Computed values

With PET-OMAD-S (machine-learned potential), we obtain for Na4In4As3P in P1, No. 1 an atomic volume of 26.1 Å^3/atom.
With r2SCAN meta-GGA, we obtain for ScAl2CNO in R-3m, No. 166 an atomic volume of 11.1 Å^3/atom.
With DFT (PBEsol), we obtain for YCoGa5 intermetallic in P4/mmm, No. 123 an atomic volume of 16.6 Å^3/atom.
Calculations on HfZrTi2S4Se4 in C2/m, No. 12 with rVV10 yield an atomic volume of 22.8 Å^3/atom.